Computed values

C8H7SbO2 (P2_1)
functional: rVV10
remark: doubtful
harmonic average of the effective mass of holes over crystal directions: 4.974 mₑ

TiHf2S5Se (P3m1)
functional: rev-vdW-DF2
ΔEf: -1.56 eV per atom